Simulation summary

Hf3Co2Cu [Cmmm] by r2SCAN -> formation energy -0.30 eV per atom
ZrPd2Au2 [C2/m, monoclinic] by r2SCAN -> unscreened plasma energy of free electrons 4.04 eV, least unscreened plasma energy over polarisations 3.57 eV, lowest plasmon 11.05 eV, sunlight absorbed by an opaque piece 47 %, daylight through a 10 nm film 18 %, width of hyperbolic range 0.00 eV
ScCu6Ga6 [Immm, orthorhombic] by r2SCAN -> electrons per atom (filled shells, Sc 3d) 2.0, band centre from the Fermi level (filled shells, Sc 3d) -1.99 eV, electrons per atom (filled shells, Cu 3d) 9.7, band centre from the Fermi level (filled shells, Cu 3d) -3.68 eV, electrons per atom (filled shells, Ga 4s) 1.2, band centre from the Fermi level (filled shells, Ga 4s) -6.77 eV
Ag5Au5In [P-1] by r2SCAN -> mean Bader charge (Ag) 0.11 e, mean Bader charge (Au) -0.25 e, mean Bader charge (In) 0.66 e
SnAs2Se4 [Cmcm, orthorhombic] by r2SCAN -> nearest neighbours (As–Se) 2.54 Å, nearest neighbours (Sn–Se) 2.69 Å
Sr2NbO3N [Cmcm, orthorhombic] by r2SCAN -> quadrupole coupling size (Nb) 16.8 MHz, highest NQR line (Nb) 2.80 MHz, field gradient Vzz (N) -3.37 ×10²¹ V/m², field gradient's asymmetry (N) 0.07, quadrupole coupling size (N) 1.66 MHz, highest NQR line (N) 1.28 MHz
MgMnP2O7 [P-1, triclinic] by r2SCAN+U -> electron mass (at 16° from [10−1]) 0.55 m_e, electron mass (at 20° from [101]) 0.60 m_e, electron mass (at 18° from the normal to the ac plane) 0.63 m_e
MgTiRh [P4/nmm, tetragonal] by r2SCAN -> elastic constant (C11) 222 GPa, elastic constant (C12) 65.3 GPa, elastic constant (C13) 58.4 GPa, elastic constant (C33) 123 GPa, elastic constant (C44) 77.9 GPa, elastic constant (C66) 65.6 GPa
RuAgZn [P4/nmm, tetragonal] by r2SCAN -> permittivity at 633 nm (ε1) -14, permittivity at 633 nm (ε2) 31
La3Ni2Si7 [Cmmm, orthorhombic] by r2SCAN -> resistivity times mean free path along worst axis 51.7 ×10⁻¹⁶ Ω m²
MgTiCo2 [P4/mmm, tetragonal] by r2SCAN -> mean Bader basin volume (Mg) 5.5 Å³, mean Bader basin volume (Ti) 9.7 Å³, mean Bader basin volume (Co) 19.5 Å³
Rb3KO2 [C2/m] by r2SCAN+rVV10 -> energy above hull 7 meV/atom, cohesive energy 2.66 eV/atom, density 3.77 g/cm³
Tb2O(SeO3)2 [P4_2/ncm, tetragonal] by r2SCAN -> hole mass (in the ab plane) 27 m_e, hole mass (along c) 0.90 m_e
La8Bi4AsTe3 [R-3m, rhombohedral] by r2SCAN+rVV10 -> mean Bader charge (La) 1.55 e, mean Bader charge (Bi) -1.60 e, mean Bader charge (As) -1.79 e, mean Bader charge (Te) -1.40 e
Ba20Ru11IrO48 [Pm, monoclinic] by r2SCAN -> net magnetic moment 0.01 μB per atom
CoRh2Al3 [P4/mmm, tetragonal] by r2SCAN -> bulk modulus 205 GPa
K3Y2NpTe6 [C2/m, monoclinic] by r2SCAN+rVV10 -> nearest neighbours (Y–Te) 3.10 Å, nearest neighbours (Np–Te) 3.16 Å, nearest neighbours (K–Te) 3.45 Å
BaCaGa [P4/nmm, tetragonal] by r2SCAN -> mean Bader charge (Ba) 1.06 e, mean Bader charge (Ca) 1.21 e, mean Bader charge (Ga) -2.26 e
SnAsN [P21/c] by r2SCAN+rVV10 -> plasma frequency 5.80 eV, rms Fermi velocity 14.3 ×10⁵ m/s, resistivity times mean free path 21.5 ×10⁻¹⁶ Ω m², highest plasma frequency 7.22 eV, resistivity times mean free path along best axis 13.9 ×10⁻¹⁶ Ω m²
PrGdCu2O2Se2 [P4mm] by r2SCAN -> electron density of states mass 0.31 m_e, effective density of conduction states at 300 K 4.4e+18 per cm³, distance to the next conduction band of its spin 0.30 eV, hole mass 0.93 m_e, hole density of states mass 2.3 m_e, effective density of valence states at 300 K 8.9e+19 per cm³
Ca3Al2N4 [C2/c] by HSE06 -> computed band gap 3.75 eV
La3BiS2 [P-3m1, trigonal] by r2SCAN+rVV10 -> field gradient Vzz (Bi) 0.85 ×10²¹ V/m², field gradient's asymmetry (Bi) 0.00, quadrupole coupling size (Bi) 8.66 MHz, highest NQR line (Bi) 1.44 MHz, field gradient Vzz (S) -0.63 ×10²¹ V/m², field gradient's asymmetry (S) 0.00
La4IrSn3 [Pmm2, orthorhombic] by r2SCAN -> electrons per atom (filled shells, Sn 5s) 1.3, band centre from the Fermi level (filled shells, Sn 5s) -7.37 eV, electrons per atom (filled shells, Sn 5p) 2.8, band centre from the Fermi level (filled shells, Sn 5p) -2.11 eV
Pt5CdGe [P4/mmm, tetragonal] by r2SCAN -> nearest neighbours (Pt–Ge) 2.52 Å, nearest neighbours (Pt–Cd) 2.80 Å